Simulation summary

BiSbSeTe2, neutral bismuth-on-antimony antisite in a sheet, cell size N_atoms = 20; HSE06; valence band maximum below the vacuum level 5.6 eV
β-InSe (P63/mmc), sheet, 1 layer; r²SCAN+D3(BJ)-ATM+SOC; valence band maximum below the vacuum level 6.2 eV
SiGe (C2/c, monoclinic), (100) slab, 9.6-Å-thick slab passivated with hydrogen; AM05; valence band maximum below the vacuum level 4.5 eV
2H-WSSe, two-dimensional crystal, layer count 3; r²SCAN+rVV10 (remark: doubtful); valence band maximum below the vacuum level 5.9 eV
hexagonal-diamond Ge, (11-20) slab, 12.2-Å-thick slab passivated with hydrogen; SCAN; valence band maximum below the vacuum level 4.5 eV
orthorhombic SrZrO3 (Pnma, orthorhombic), (100) slab, slab thickness = 8.7 Å; optB88-vdW; valence band maximum below the vacuum level 5.9 eV
B2NP (R3m, rhombohedral), (11-20) slab, slab thickness = 5.8 Å; LDA; valence band maximum below the vacuum level 5.6 eV
brookite TiO2, (010) slab, slab thickness = 13.9 Å; optB88-vdW; valence band maximum below the vacuum level 7.8 eV [measured: TiO2 (anatase, I41/amd): ionisation energy 7.3 eV (valence band maximum relative to vacuum)]